Simulation summary

compound; symmetry; system; functional; remark; result
C₄H₁₂F₄O₂Te₂Ge₂; P-1, No. 2; external pressure of 4.5 GPa; r2SCAN+rVV10; -; "ρ_calc 3.720 g cm⁻³; mean nearest-neighbour (NN) spacing 1.385 Å; average of the 2 shortest interatomic distances from the Ge site 1.842 Å"
Cu7Sn; Fm-3m; -; DFT (PBEsol); -; volume per atom 12.7 Å3/atom
Co2Ag3Cu3; Amm2; -; EAM (force field); without LO-TO splitting; ω_max(Γ) 246 cm-1
CaInAsSe; R3m; -; DFT (PBEsol); -; "elastic stiffness coefficient c11 62.01 GPa; elastic stiffness coefficient c12 31.92 GPa; elastic stiffness coefficient c13 28.96 GPa; elastic stiffness coefficient c33 74.39 GPa; elastic stiffness coefficient c44 -2.41 GPa"
θ-Al2O3; C2/m; +3.6% uniaxial strain along [100], other dimensions held; DFT (PBEsol); -; "directionally averaged hole effective mass (harmonic mean) 4.181 m_e; applied uniaxial stress (σ > 0 for tension) 9.209 GPa"
In₄AgAl₃ intermetallic; P4/mmm, No. 123; -; LDA (VWN); -; average DOS within approximately ±0.2 eV of the Fermi level 0.414 states/eV per atom
RhCo₇ intermetallic; Fm-3m, No. 225; -; DFT (PBEsol); -; "unit-cell edge length a 7.044 Å; ρ_calc 9.796 g cm⁻³; mean nearest-neighbour (NN) spacing 2.490 Å; shortest Rh–neighbor distance in the first coordination shell 2.490 Å; longest Rh–X distance (X = first-shell neighbor) 2.490 Å"
Pb2SnZnS4; Pm; -; PET-OMat-S (machine-learned potential); -; formation energy per atom -0.49 eV atom⁻¹